Computed values

With DFT-r2SCAN, we obtain for La_Hf in an amorphous-HfO<sub>2</sub> stack between TiN(001) electrodes carrying 5.2×10¹⁴ additional O per cm² (interface 2, a-HfO<sub>2</sub> side, 9.5 Å from the electrode's surface plane, site bonded to 7 O, 8.6×10¹³ /cm²) (remark: one site in one model; includes a wider rearrangement of the stack; not checked against measurements) a formation energy at the electrode Fermi level, referenced to dhcp La and hcp Hf of 0.73 eV. Calculations on F interstitial in a monoclinic ZrO<sub>2</sub>(010) stack sandwiched between TiN(001) electrodes, with 5.5 more O atoms per nm² (2.1 Å from the terminating plane of the electrode at interface 1, density per area 9.2×10¹³ cm⁻²) with DFT-HSE06 (remark: one site in one model; includes a wider rearrangement of the stack; not checked against measurements) yield a defect formation energy at the electrode Fermi level, referenced to F<sub>2</sub> molecules of -2.89 eV. With DFT-HSE06, we obtain for an N vacancy in a stack of orthorhombic Hf0.5Zr0.5O2 between TiN(111) electrodes (within the electrode, d = 3.5 Å from interface 1, site with 6 Ti bonds, 6.3×10¹³ cm^-2) (remark: one site in one model; run without spin; not checked against measurements) a defect formation energy at the electrode Fermi level, referenced to N<sub>2</sub> molecules of 2.78 eV. With DFT-HSE06, we obtain for interstitial F in a stack of amorphous SiO<sub>2</sub> sandwiched between Ru(0001) electrodes, with an excess of 1.1 O per nm² (3.5 angstrom beneath interface no. 2 within the electrode, 10.5×10¹³ per square centimetre) (remark: one site in one model; run without spin; not checked against measurements) a defect formation energy at the electrode Fermi level, referenced to F<sub>2</sub> molecules of 2.92 eV. Calculations on F_O in the W(110)/a-HfO<sub>2</sub>/W(110) stack with 6.2 excess O per nm² (mixed Hf/W site (1 Hf, 2 W), 1.6 Å from the electrode's outermost plane at interface 1, 8.8×10¹³ cm⁻²) with DFT-PBEsol (remark: one site in one model; not checked against measurements) yield a defect formation energy, E<sub>F</sub> set by the metal electrode, μ from the total energies of the F<sub>2</sub> and O<sub>2</sub> molecules of 0.76 eV. Calculations on Y on Hf's site in a stack of monoclinic HfO2(010) between Mo(110) electrodes with 5.6 more O per nm² (3.0 Å from the electrode's outer plane at interface 1, in the monoclinic HfO2, at a site bonded to 7 O, 9.4×10¹³ per cm²) with DFT-r2SCAN (remark: one site in one model; includes another atom's leaving its site; not checked against measurements) yield a formation energy at the electrode's Fermi level (against hcp Y and hcp Hf) of -0.13 eV.